When monoclinic ordered GaTe0.25Se0.5S0.25 [P2/m, No. 10] is calculated with rev-vdW-DF2, the mean electron mass is 0.11 m_e.
When tetragonal AgGa2NaSe4 [I-4, No. 82] is calculated with HSE06 hybrid DFT, the mean electron mass is 0.17 m_e.
We ran DFT-LDA on MgCd3Se4 [P-43m] and found that its mean electron mass is 0.09 m_e.
When tetragonal ordered NaIn0.5Ga0.5Se2 [I-4, No. 82] is calculated with BEEF-vdW, the mean electron mass is 0.23 m_e.
We ran DFT-LDA on tetragonal SnTiO3 [P4mm] (remark: doubtful) and found that its mean electron mass is 0.99 m_e.
We ran GGA-PBEsol on In3Ga5Al2P6As4 [C2] (remark: doubtful: it relaxed to a cell whose proportions differ from the given one's by over 8%) and found that its mean electron mass is 0.08 m_e.
We ran DFT-LDA on monoclinic ordered YSc2Al0.5In1.5N5 [C2, No. 5] (remark: doubtful) and found that its mean electron mass is 0.56 m_e.
We ran rev-vdW-DF2 on a sheet of InGa2Te2Se [Cm] (2 layers) and found that its mean electron mass is 0.23 m_e.
When rhombohedral Br6CaMgNa2 [R3, No. 146] is calculated with r2SCAN meta-GGA, the mean electron mass is 0.33 m_e.
We ran rVV10 on monoclinic Ca2CdI6 [C2/m, No. 12] and found that its mean electron mass is 0.31 m_e.
When rhombohedral ordered Mg0.75Hg0.25Te0.75Se0.25 [R3m, No. 160] is calculated with GGA-PBEsol, the mean electron mass is 0.12 m_e.
We ran GGA-PBEsol on monoclinic O9Pb3SnTiZr [Cm, No. 8] and found that its mean electron mass is 0.36 m_e.
When monoclinic AsB4P2Sb [Cm, No. 8] is calculated with r2SCAN meta-GGA (remark: doubtful), the mean electron mass is 0.29 m_e.
We ran r²SCAN+rVV10 on Mg2AgGaSe2S2 [Fmm2] and found that its mean electron mass is 0.21 m_e.
When monoclinic At4MgSn [C2/m, No. 12] is calculated with DFT-LDA (remark: doubtful), the mean electron mass is 0.23 m_e.
We ran BEEF-vdW on SnGe3Se3Te [R3m] and found that its mean electron mass is 0.29 m_e.